Computed values

| Formula | Case | Functional | Remark | Result |
|---|---|---|---|---|
| (CH3)3CNH2 on CH2CHCH2/Ir(111) at a precoverage of 2.9 CH2CHCH2/nm² | 1.03 nm² cell | r²SCAN+rVV10//rev-vdW-DF2 | the same calculation in rev-vdW-DF2 missed its lab check on clean surfaces | adsorption energy (negative if bound) -1.33 eV; change in adsorption energy from the clean surface (positive if weaker) 0.50 eV |
| pristine m-ZrO2(-111) | ordered monolayer of the phosphonic acid C12H24F3O3P (R-PO(OH)2 → RPO3H* + H*, R = 12,12,12-trifluorododecyl, H* on a surface anion), 4.51 molecules per nm², 2 per cell | BEEF-vdW on rev-vdW-DF2 geometries | this kind of calculation missed its lab check; such changes were mostly too negative; a proton has passed between the heads, so the equation gives their average form | change in work function on coating (the step in the vacuum level, with no band bending) 0.92 eV |
| amorphous InGaZnO_x (In/Ga/Zn molar ratio 3/2/1) | Zn atom (bonded to 4 O; 3.76 Å from the defect) at interstitial H (charge -1; as H on metal; nearest metals Ga at 1.6 Å, In at 2.3 Å, Zn at 2.7 Å, In at 2.8 Å and In at 3.3 Å) | DFT-r2SCAN | not checked against measurements; a learned potential made the glass; usually not the lowest form at this charge; without the cell's charged background, about 0.2 eV higher per unit of positive charge; with the core hole its sign may differ | initial-state Zn 1s binding-energy shift (relative to its element's mean in the defect-free film) 0.46 eV; initial-state Zn 1s binding-energy shift (relative to the same atom without the defect) 0.09 eV |
| silanol-terminated SiO2 (α-cristobalite, (101) face) with 4.9 single ≡Si–OH sites per nm² | N atom (in H3N2Ni; bonded to 2 H, N and Ni) of the adsorbed product of the step O-Ni(acac)* + N2H4 → O-Ni(NHNH2)* + Hacac (earlier: Ni(acac)2 binds at O-H and loses acac as Hacac), coverage 0.61 per nm² | r²SCAN ΔSCF on r²SCAN+rVV10 geometries | not checked against measurements; the product may have lower forms | core-level N 1s binding-energy shift (relative to N bonded to 2 H and N in gaseous N2H4) 1.97 eV; initial-state part of the N 1s shift (relative to N bonded to 2 H and N in gaseous N2H4) 3.55 eV; final-state (screening) part of the N 1s shift (relative to N bonded to 2 H and N in gaseous N2H4) -1.58 eV |